{"formula": "ordered Sr0.25Ca0.75O", "sg": "C2/m, no. 12", "case": "(010) surface, film thickness 8.6 Å", "xc": "PBEsol", "electron affinity [eV]": 1.45}
{"formula": "wurtzite AlP", "sg": "P63mc", "case": "(10-10) surface, 16.7 Å film", "xc": "r2SCAN", "electron affinity [eV]": 3.81}
{"formula": "wurtzite ZnO", "sg": "P63mc", "case": "(10-10) surface, 5.6 Å film", "xc": "PBE+D3(BJ)", "electron affinity [eV]": 4.54, "observed": "electron affinity 4.6 eV (single crystal, (10-10) face, sputtered and annealed, extrapolated to time zero after annealing, ARUPS)"}
{"formula": "As1 Cl1 In1 Lu1", "case": "point defect V(Cl)^{0} in a sheet, simulation box of 36 atoms", "xc": "WC", "remark": "doubtful", "electron affinity [eV]": 3.27}
{"formula": "InGaSb2", "case": "(11-20) film, about 9 Å thick, with As for the outermost Sb", "xc": "PBEsol", "electron affinity [eV]": 3.90}
{"formula": "Ge (germanium)", "sg": "I4/mmm, no. 139", "case": "(101) surface, H-passivated thin film, t = 10.3 Å", "xc": "AM05", "electron affinity [eV]": 3.48}
{"formula": "Bi2 S3 Sb2 Te3", "sg": "Cm, no. 8", "case": "2D slab, 2 layers thick", "xc": "SCAN", "electron affinity [eV]": 4.79}
{"formula": "Pb1 S1 Sn1 Te1", "sg": "Cm, no. 8", "case": "(010) surface, film thickness 6.6 Å", "xc": "WC", "electron affinity [eV]": 4.06}